## ordered W$_{0.5}$Mo$_{0.5}$O$_3$ in P2$_1$, ε_[010] = +1.5%, uniaxial
DFT (PBEsol) results
remark: doubtful
shortest distance from W to its first shell of neighbours: 1.773 Å
longest distance from W to its first shell of neighbours: 2.128 Å